| formula | case | method | remark | result |
|---|---|---|---|---|
| gaseous YFCl2 | - | PBE0-D3(BJ) | - | dipole moment 0.65 D; HOMO energy -9.06 eV; calculated HOMO-LUMO gap 6.38 eV; zero-point energy 9.4 kJ/mol; standard entropy at 298 K 340 J/(mol K); harmonic wavenumber of the strongest infrared band 606 cm-1 |
| gaseous HfF(OH)3 | - | PBE0-D3(BJ) | - | dipole moment 3.07 D; HOMO energy -9.16 eV; calculated HOMO-LUMO gap 8.54 eV; zero-point energy 101.8 kJ/mol; standard entropy at 298 K 392 J/(mol K); harmonic wavenumber of the strongest infrared band 4023 cm-1 |
| gaseous Ge(NMe2)2 | name: bis(dimethylamido)germanium | ωB97M-V without VV10//ωB97X-D3(BJ) | - | dipole moment 0.94 D |
| gaseous Os(C7H10)(C6H6) (C7H10 has SMILES CC1=CCCC=C1) | from the crystal with space group P212121, 4 formula units per primitive cell, hypothetical packing copied from the Ru analogue | rev-vdW-DF2 | - | dipole moment 1.42 D; mean Os-C bond length 2.207 Å |
| gaseous PhCN | name: benzonitrile | ωB97M-V without VV10//ωB97X-D3(BJ) | - | dipole moment 4.67 D; mean static electronic polarizability 12.9 Å³ |
| gaseous Sn(tBu)2(S2CNMe2)Cl | from the crystal with space group P21/c, 4 formula units per primitive cell, an ordered model of a disordered crystal | rev-vdW-DF2 | - | dipole moment 6.05 D; mean Sn-Cl bond length 2.476 Å; mean Sn-S bond length 2.673 Å; mean Sn-C bond length 2.230 Å |
| gaseous BMe2(NHtBu) | - | PBE0-D3(BJ) | - | dipole moment 1.33 D; HOMO energy -7.32 eV; calculated HOMO-LUMO gap 7.06 eV; zero-point energy 571.2 kJ/mol; standard entropy at 298 K 422 J/(mol K); harmonic wavenumber of the strongest infrared band 1532 cm-1 |
| gaseous Mo(OSi(OH)3)(CO)2(NO) | - | ωB97X-D3(BJ) | - | dipole moment 3.66 D |
| isolated Fe⁰–W⁰ atom pair | lowest electronic state located, positive if the negative end points away from W | scalar-relativistic r2SCAN | - | dipole moment (0.3 Å apart) -0.90 D; dipole moment (0.35 Å apart) 0.94 D; dipole moment (0.4 Å apart) -2.10 D; dipole moment (0.45 Å apart) -1.13 D; dipole moment (0.5 Å apart) -0.81 D; dipole moment (0.6 Å apart) 0.32 D |
| gaseous Si(OMe)3(SMe) | - | PBE0-D3(BJ) | - | dipole moment 0.83 D; HOMO energy -6.90 eV; calculated HOMO-LUMO gap 6.73 eV; zero-point energy 442.7 kJ/mol; standard entropy at 298 K 500 J/(mol K); harmonic wavenumber of the strongest infrared band 1144 cm-1 |
| gaseous RhCl3 | - | ωB97X-D3(BJ) | a ground state's spin is unsure | dipole moment 2.44 D |
| isolated He⁰–V⁰ atom pair | lowest electronic state located, positive if the negative end points away from V | scalar-relativistic r2SCAN | - | dipole moment (0.25 Å apart) 0.07 D; dipole moment (0.3 Å apart) 0.12 D; dipole moment (0.35 Å apart) 0.24 D; dipole moment (0.4 Å apart) 0.42 D; dipole moment (0.45 Å apart) 0.63 D; dipole moment (0.5 Å apart) 1.69 D |
| gaseous AsH2Ph | name: phenylarsine | ωB97M-V without VV10//ωB97X-D3(BJ) | - | dipole moment 0.91 D |
| gaseous ZnMe2(NHMe2) | name: (dimethylamine)dimethylzinc | ωB97M-V without VV10//ωB97X-D3(BJ) | - | dipole moment 3.79 D |
| an isolated pair of neutral Sr and Ag atoms | lowest electronic state found, positive if the Ag end is positive | scalar-relativistic r2SCAN | - | dipole moment (0.7 Å apart) -5.31 D; dipole moment (0.8 Å apart) -4.58 D; dipole moment (0.9 Å apart) -4.72 D; dipole moment (1 Å apart) -5.19 D; dipole moment (1.1 Å apart) -5.68 D; dipole moment (1.2 Å apart) -6.08 D |
| gaseous [BMe2(OEt)]2 | - | PBE0-D3(BJ) | - | dipole moment 0.00 D; HOMO energy -7.06 eV; calculated HOMO-LUMO gap 6.84 eV; zero-point energy 792.1 kJ/mol; standard entropy at 298 K 517 J/(mol K); harmonic wavenumber of the strongest infrared band 1102 cm-1 |
| gaseous W(C2HF6P)(CO)5 (C2HF6P has SMILES FC(F)(F)PC(F)(F)F) | from the crystal with space group P-1, 2 formula units per primitive cell | rev-vdW-DF2 | - | dipole moment 1.69 D; lowest harmonic wavenumber 4 cm-1; mean W-C bond length 2.045 Å; mean W-P bond length 2.440 Å |
| an isolated pair of neutral Mg and Ar atoms | lowest electronic state found, positive if the Ar end is positive | scalar-relativistic r2SCAN | - | dipole moment (0.9 Å apart) 3.50 D; dipole moment (1 Å apart) 3.54 D; dipole moment (1.1 Å apart) 3.70 D; dipole moment (1.2 Å apart) 3.96 D; dipole moment (1.3 Å apart) 4.21 D; dipole moment (1.4 Å apart) 4.41 D |
| isolated Si⁰–Hg⁰ atom pair | lowest electronic state located, positive if the negative end points away from Hg | scalar-relativistic r2SCAN | - | dipole moment (1.2 Å apart) 0.12 D; dipole moment (1.3 Å apart) 0.43 D; dipole moment (1.4 Å apart) 0.68 D; dipole moment (1.5 Å apart) 0.91 D; dipole moment (1.6 Å apart) 1.11 D; dipole moment (1.8 Å apart) 1.44 D |
| gaseous ZrCl4 | - | PBE0-D3(BJ) | - | dipole moment 0.00 D; HOMO energy -9.71 eV; calculated HOMO-LUMO gap 7.02 eV; zero-point energy 13.0 kJ/mol; standard entropy at 298 K 363 J/(mol K) |
| isolated C⁰–Te⁰ atom pair | lowest electronic state located, positive if the negative end points away from Te | scalar-relativistic r2SCAN | - | dipole moment (0.15 Å apart) -1.57 D; dipole moment (0.2 Å apart) -1.41 D; dipole moment (0.25 Å apart) -1.70 D; dipole moment (0.3 Å apart) -2.07 D; dipole moment (0.35 Å apart) -2.78 D; dipole moment (0.4 Å apart) -3.80 D |
| gaseous Rh(thd)(CO) | name: carbonyl(2,2,6,6-tetramethyl-3,5-heptanedionato)rhodium | ωB97M-V without VV10//ωB97X-D3(BJ) | - | dipole moment 2.79 D |
| isolated Se⁰–Au⁰ atom pair | lowest electronic state located, positive if the negative end points away from Au | scalar-relativistic r2SCAN | - | dipole moment (1.4 Å apart) 1.04 D; dipole moment (1.5 Å apart) 1.30 D; dipole moment (1.6 Å apart) 1.50 D; dipole moment (1.8 Å apart) 1.78 D; dipole moment (2 Å apart) 1.93 D; dipole moment (2.2 Å apart) 1.99 D |
| an isolated pair of neutral O and Re atoms | lowest electronic state found, positive if the Re end is positive | scalar-relativistic r2SCAN | - | dipole moment (0.2 Å apart) -1.37 D; dipole moment (0.25 Å apart) -1.99 D; dipole moment (0.3 Å apart) -2.14 D; dipole moment (0.35 Å apart) -0.25 D; dipole moment (0.4 Å apart) 0.65 D; dipole moment (0.45 Å apart) 0.90 D |
| gaseous [Sr(NH2)2]2 | - | PBE0-D3(BJ) | - | dipole moment 9.40 D; HOMO energy -4.33 eV; calculated HOMO-LUMO gap 3.01 eV; zero-point energy 249.5 kJ/mol; standard entropy at 298 K 480 J/(mol K); harmonic wavenumber of the strongest infrared band 532 cm-1 |
| gaseous W(CH2SiH2CH2SiH2Cl)Cl4 | - | ωB97X-D3(BJ) | - | dipole moment 0.71 D |
| gaseous BH3 | - | ωB97X-D3(BJ) | - | dipole moment 0.00 D |
| gaseous Y(SH)3 | - | PBE0-D3(BJ) | - | dipole moment 0.01 D; HOMO energy -7.59 eV; calculated HOMO-LUMO gap 5.20 eV; zero-point energy 65.8 kJ/mol; standard entropy at 298 K 389 J/(mol K); harmonic wavenumber of the strongest infrared band 340 cm-1 |
| gaseous Ru(cyclo[C(CH2CH2)CHCHCHCHCH])(chd) | chd: 1,3-cyclohexadiene | ωB97X-D3(BJ) | - | dipole moment 2.19 D |
| gaseous SiF3I | name: trifluoroiodosilane | ωB97M-V without VV10//ωB97X-D3(BJ) | - | dipole moment 1.22 D |
| gaseous Ir(MeCp) | name: (methylcyclopentadienyl)iridium | ωB97M-V without VV10//ωB97X-D3(BJ) | - | dipole moment 1.37 D |
| gaseous GeH2(thf) | thf: tetrahydrofuran | PBE0-D3(BJ) | - | dipole moment 4.72 D; HOMO energy -5.73 eV; calculated HOMO-LUMO gap 5.10 eV; zero-point energy 348.1 kJ/mol; standard entropy at 298 K 384 J/(mol K); harmonic wavenumber of the strongest infrared band 1826 cm-1 |